Calculated properties

Crystal & Symmetry & Case & Theory & Remark & Result \\
\hline
Si3H8* dissociation to SiH3SiHSiH3* + H* over Si-precovered, Si-terminated NbSi2(10-12) (13.7 adatoms/nm²) & - & supercell area of 1.53 nm² & harmonic transition-state theory on RPBE//rev-vdW-DF2 & the layer has a lower arrangement that the search missed & log10 of the reverse rate constant in s⁻¹ at 300 °C, per site at unit coverages -1.7; log10 of the reaction probability per incident gas molecule at 300 °C -13.8 \\
hydroxylated bixbyite In2O3(111) with 3.4×10¹⁴ cm⁻² bridging OH groups & - & reaction O-H* + In(EtCp) → O-In* + EtCpH (first ligand exchange), 1.78 nm² supercell & r²SCAN+rVV10 & not checked against measurements; a bond of the adsorbed molecule has already changed & energy of adsorption before reaction, with negative values for bound states -1.67 eV \\
the product complex of the gas-phase ligand exchange Co(tmeda)Cl2 + SiH2I2 → Co(tmeda)ClI + SiH2ClI & - & quartet; tmeda: tetramethylethylenediamine & ωB97X-D3(BJ) & - & entropy difference ΔS vs. free reactants (298 K, 1 bar) -171.0 J/(mol K); Hirshfeld fragment charge (first reactant) 0.27 e; summed atomic spin populations Σρ_spin of the reactant 1 fragment 2.90 \\
NbN & P-6m2 & dissolved Ca, rich limits set by the pure elements or spontaneous vacancies, ignoring other compounds & PBEsol on r²SCAN geometries & the same calculation in r2SCAN missed its lab check; a structure wasn't relaxed in its final electronic state; this route is in doubt & equilibrium activation energy for diffusion by the Nb vacancy mechanism, relative to its most stable site (Nb-rich limit) 6.12 eV; Q (V_Nb mechanism, equilibrium, N-rich, from the most stable site) 3.46 eV \\
BAs (boron monoarsenide) & No. 216 & Ga solute atom at an B lattice site, coherent TB on (111),, rotational twin, charge state 0 & PBEsol on rescaled r²SCAN geometries (VASP) & not checked against measurements & segregation energy at the site closest to the fault plane (negative = bound) -0.091 eV \\
corundum (aluminium oxide) & - & Ga_Al–Cu_i center, charge +3, spin 1, about C1 symmetry, nucleus: O with 4 Al at 1.91 to 2.12 Å and 1 Cu at 1.92 Å, 1.92 Å from the atom with the most spin, the lower in isotropic coupling's size of 2 such & r²SCAN on HSE06 geometries & - & nuclear quadrupole coupling constant of ¹⁷O -3.32 MHz; local spin population from Voronoi analysis 0.157 electrons \\
fluorinated (-111) surface of monoclinic HfO2 with 18.3 F atoms per nm² & - & ligand transfer F* + AlCl3 → Cl* + AlFCl2, which hands Cl to a top Hf atom (originally bonded to 5 F and 3 O), 1.31 nm² supercell & rev-vdW-DF2//r²SCAN+rVV10 & not checked against measurements; other bonds change too; the starting site has a lower form; the surface is metastable, as it has a lower form & ΔE from the most strongly bound state found to the isolated products 1.59 eV \\
α-quartz SiO2(0001) with 9.7 geminal silanols per nm², after 9.7 exchanges per nm² of OH for F & - & one impact of a neutral 25 eV Ar atom, incident along the normal, on a line that passes 1.19 Å from F 1.3 Å above the top and 1.39 Å from Si at the top, slab at 0 K & r²SCAN molecular dynamics & one trajectory, not a mean & maximum recoil energy of any F target atom 6.47 eV \\
formation of [MoO(C4H4O6)(OH)(H2O)2] and H2O from [MoO(OH)3(H2O)] and C4H6O6 in aqueous solution & - & ligand, in any protonation state: L-tartrate & r²SCAN-D4/SMD//B3LYP-D4 with no outer waters & not checked against measurements, and ωB97M-V/SMD's mean absolute error on binding constants is 9.3 log units & logarithm of the equilibrium constant (log_10 K) at 25 °C 4.1 \\
the reaction cyclo[C(CH3)(SiI3)CHCHCHCH]* → cyclo[C(CH3)(SiI2)CHCHCHCH]* + I* on Si-terminated HfSi(210) (axes b < c < a) & - & - & RPBE//rev-vdW-DF2 & not checked against measurements; an adsorbate has partly split & reaction energy with each species adsorbed separately -1.63 eV \\
clean (110) surface of tantalum & - & C atom (in C4H12NSi; bonded to 3 H and Si) of reacted SiMe2(NMe2)2 (split into C4H12NSi (on Ta), C2H5N (on Ta) and H (on Ta)), surface concentration Γ = 0.81 nm⁻² & r²SCAN+rVV10 & other products may be lower & minimum C–H bond length 1.09 Å; maximum C–H bond length 1.10 Å; C-Si bond distance 1.89 Å; Δz above the uppermost heavy atom of the adsorbate-free surface 3.5 Å \\
HfC (hafnium monocarbide) & No. 225 & Nb dissolved, rich limits from the elemental reference phases or the onset of spontaneous vacancy formation, neglecting secondary compound phases & optB86b-vdW on r²SCAN geometries & the same calculation in r2SCAN missed its lab check & equilibrium activation energy for diffusion by the Hf vacancy mechanism, relative to its most stable site (Hf-rich limit) 14.28 eV; Q (V_Hf mechanism, equilibrium, C-rich, from the most stable site) 12.86 eV \\
β-Si3N4 (0001) with surface densities of 6.0 nm⁻² for NH2 and 6.0 nm⁻² for NH & - & C atom (in C5CrO5; bonded to O and Cr; one of 5 alike) of the adsorbed product of the step Cr(CO)6 → Cr(CO)5* + CO, surface concentration Γ = 0.67 nm⁻² & r²SCAN+rVV10 & the product may have lower forms & C-O bond distance 1.15 Å; C-Cr bond distance 1.89 Å; Δz above the uppermost heavy atom of the adsorbate-free surface 2.2 Å \\
unfunctionalized GaN(10-10) & - & ordered monolayer of the thiol C7H8S (R-SH → RS* + H*, R = benzyl, H* on a surface anion) & rev-vdW-DF2 & not checked against measurements; a small difference, which magnifies errors & differential reaction energy per molecule from 2.43 to 3.04 molecules/nm² (negative = favorable) -2.6 eV; differential reaction energy per molecule from 3.04 to 4.06 molecules/nm² (negative = favorable) -3.1 eV \\
amorphous Ga-Zn oxide (Ga:Zn = 1:2) & - & metal with a share of the trapped electrons at interstitial H (charge -1; with two electrons trapped on metals) & LAK on r²SCAN geometries & such values missed their lab check; a learned potential made the glass; some sites may ionize in a larger cell; some sites aren't minima in HSE06; most sites include a lasting rearrangement of the glass; most sites are probably less stable than at charge +1 & average absolute value of e²qQ/h (C_Q) for ⁷¹Ga at 18 such sites occupied by gallium 22.5 MHz; minimum magnitude of C_Q(⁷¹Ga) over 18 such Ga sites 13.4 MHz; largest absolute ⁷¹Ga NQCC (C_Q) across 18 sites where that atom is Ga 32.5 MHz; ⁷¹Ga NMR C_Q magnitude spread (1σ, 18 sites where that atom is Ga) 4.9 MHz \\
bare Re(0001) & - & ordered monolayer of the amine C6H7N (R-NH2 → RNH2*, R = phenyl) & optB88-vdW on rev-vdW-DF2 geometries & this kind of calculation missed its lab check; at one density or more, not every molecule is bonded to the surface; at one density or more, a ring has leant over, and binds through its carbons & packing density with the lowest energy per molecule among 3.81, 4.36 and 5.08 3.81 molecules/nm² \\
diamond cubic elemental silicon & - & Al_Si–Pt_Si center, most stable configuration of each charge state & HSE & the spin is unsure & E(0/−) - E_VBM 0.64 eV; pressure coefficient of the energy separation from the VBM up to the (0/-1) level -8 meV/GPa; pressure coefficient of the depth of the (0/-1) charge transition level below the conduction band edge -10 meV/GPa \\
gaseous HOCH2CH2OH & - & name: ethylene glycol & G0W0@ωB97X-D3(BJ)//ωB97X-D3(BJ) & - & binding energy of occupied level 7 counted down from the HOMO, degenerate levels counted once 16.4 eV; binding energy of occupied level 8 counted down from the HOMO, degenerate levels counted once 17.2 eV; binding energy of occupied level 9 counted down from the HOMO, degenerate levels counted once 18.4 eV \\
In-Zn-O in the amorphous phase (In:Zn at. ratio 2:1) & - & O atom (bonded to 1 In and 3 Zn; 2.75 Å from the defect) at interstitial H (charge -1; as a hydroxyl; nearest metals In at 2.5 Å, Zn at 2.5 Å, In at 2.6 Å, In at 2.7 Å and In at 3.0 Å) & r²SCAN & not checked against measurements; a learned potential made the glass; it may ionize in a larger cell; metals trap two of the electrons, and in HSE06 such forms are almost never as stable as charge +1; without the cell's charged background, about 0.2 eV higher per unit of positive charge; with the core hole its sign may differ & O 1s binding energy shift without final-state effects, relative to the O average in the defect-free film -0.16 eV; ΔEB(O 1s, initial state) with respect to the same site in the defect-free cell 0.39 eV \\
bare Mo(110) slab & - & one impact of a neutral 50 eV Ar atom, incident angle 55° (0° = normal), undeflected path 1.26 Å from one Mo and 1.00 Å from a second, both in the topmost layer, sample at 0 K, frame with the highest force on the projectile & PBEsol on r²SCAN geometries & not checked against measurements; one trajectory, not a mean & potential energy referenced to the undisturbed surface and a distant projectile 17.80 eV \\
MgO (magnesia) & No. 225 & O primary knock-on atom (PKA), single 81 eV recoil along [0.63 1 -0.58] in a 184-atom cell at 0 K, 6-fold Mg coordination, launched 40° from the vector to a bonded neighbour, initial line of flight passing 0.9 Å from the Mg atom 3.5 Å ahead & r²SCAN molecular dynamics & - & kinetic energy of the primary knock-on atom at 28.02 fs 8.41 eV; kinetic energy of the primary knock-on atom at 41.76 fs 2.48 eV; kinetic energy of the primary knock-on atom at 61.56 fs 1.04 eV; kinetic energy of the primary knock-on atom at 93.65 fs 1.43 eV; kinetic energy of the primary knock-on atom at 138.86 fs 1.52 eV; kinetic energy of the primary knock-on atom at 209.22 fs 0.75 eV \\
RhSi & P213 & B20 structure, in shear on (001) along [110], other stresses relaxed & GGA-PBEsol & - & true shear stress at a shear strain of 1.4% 1.43 GPa; true shear stress at a shear strain of 3.5% 3.57 GPa; true shear stress at a shear strain of 7% 6.97 GPa; true shear stress at a shear strain of 10.5% 10.1 GPa; true shear stress at a shear strain of 14% 12.7 GPa; true shear stress at a shear strain of 17.5% 14.7 GPa \\
adjacent Hf-on-W and O-on-Se substitution pair in suspended monolayer 2H-WSe2 & - & - & r²SCAN+rVV10 & - & preferred charge state when the Fermi level lies at the middle of the band gap -1 e \\
HfSiO4 (hafnium orthosilicate) & No. 141 & Ni_Hf defect, total magnetization (μB): 3 for q = -1, 2 for q = -2 & DD-r²SCAN & such values missed their lab check & Eem^vert (e⁻ capture, initial q = -1) 5.59 eV; vertical photoionization energy for electron emission from charge state -2 7.41 eV; vertical photoluminescence energy for hole capture at charge -2 1.17 eV; vertical valence-band-to-defect transition energy, initial charge -1 3.00 eV \\
α-In2Se3-type monolayer In2SeTe2 (Se-In-Te-In-Te, bottom to top) & - & relaxation started from the polar configuration with the tetrahedral metal site below the octahedral one & LDA & not checked against measurements; rough, as the gap is nearly or fully closed; another form is lower than the polar one & vertical centre-to-centre distance between the highest and lowest atoms 7.16 Å; signed height of the middle anion over the average metal z 0.459 Å; 2D sheet polarization normal to the plane (positive toward the top) -5.96 pC/m; electrostatic potential offset of the upper vacuum from the lower vacuum -0.673 V \\
A-lanthanum(III) oxide & - & F_O defect, O sublattice position coordinated by 6 La atoms, mean separation 2.73 Å, total spin magnetization 0 μB (charge state +1), 1 μB (charge state 0) & r²SCAN & the host itself traps this carrier about as well; this method missed its lab check & E(+/0) - E_VBM 4.20 eV; E_CBM - E(+/0) 0.02 eV \\
hydroxylated (-111) surface of monoclinic ZrO2 with 4.5 bridging OH groups per nm² & - & Cl atom (bonded to Cl, and to O and Zr of the surface) of intact adsorbed Cl2, surface concentration Γ = 0.75 nm⁻² & r²SCAN ΔSCF on r²SCAN+rVV10 geometries & its lab check passed, but had no case like this; at best metastable, as a reacted form is lower; a bond of the surface opens; less sure, as electrons probably drifted into a level that the hole pulls down & Cl 2p3/2 BE (vs. E_vac of the adsorbate-free surface, one-point calibration to experiment) 205.09 eV \\
Ga-Zn-O in the amorphous phase (Ga:Zn at. ratio 1:5) & - & O atom (bonded to 2 Ga and 1 Zn; 3.03 Å from the defect) at an O vacancy holding two H (charge +2; as one H on metal and a hydroxyl; the missing O was bonded to 1 Ga and 3 Zn; nearest metals Ga at 1.8 Å, Zn at 1.9 Å, Zn at 2.5 Å, Ga at 3.2 Å and Zn at 3.2 Å) & r²SCAN & such values missed their lab check; a learned potential made the glass & ¹⁷O quadrupole coupling constant (C_Q) 4.47 MHz; asymmetry parameter η of the electric field gradient tensor 0.71 \\
gas-phase ligand exchange MoHCp(CO)3 + Al(CH3)3 → Mo(CH3)Cp(CO)3 + AlH(CH3)2 & - & - & PW6B95-D3(BJ)//ωB97X-D3(BJ) & not checked against measurements & H(TS) − H(separated reactants) at 298 K on the singlet (S = 0) surface 154.1 kJ mol⁻¹ \\
Sc–O bond cleavage by F⁻ in the scandium silicate cluster model Sc(OH)2(H2O)-OSi(OH)3 in aqueous solution & - & 3 additional explicit H₂O, etchant at 1 mol L⁻¹, path starting with binding of the new group at the metal center & B3LYP-D4/C-PCM & this method missed its lab check; the metal has fewer neighbors than in many solids, so may react far more easily than its film; the metal may hold too few waters; ωB97M-V's barriers on metals are below measured ones; forms with a further bridge, which can be much lower, were left out & free-energy increase ΔG at 25 °C between the two states identified by ωB97M-V as setting the barrier 41.8 kJ mol⁻¹ \\
shorted Rh(110)/t-HfO2(100) (P42/nmc)/Rh(110) capacitor & - & single-domain abrupt model, 8 cation planes, clamped to the polar phase's lattice, pseudocubic indices, fourfold axis in-plane along the polar phase's long axis, fcc Rh strained to the film & PBEsol on r²SCAN+rVV10 geometries & the same calculation in HSE06 missed its lab check & average electron Schottky barrier of the top and bottom interfaces 1.94 eV; average p-type Schottky barrier height of the two interfaces 2.64 eV \\
clean (100) face of germanium with p(2×2)-ordered buckled dimers & - & band of the symmetric C-H stretch of CH3 bonded to C (4 modes per cell) at the reacting site after the step Hf(NEtMe)4 → Hf(NEtMe)3* + NEtMe*, 1.3 nm² surface cell & rev-vdW-DF2 & not checked against measurements; the product may have lower forms & surface-normal component of the infrared intensity per cell 16 km/mol \\